Simulation summary

With r²SCAN, we obtain for tetragonal Ta3Ni2C3 (P4/nmm, tetragonal) a V/N of 11 A^3/atom.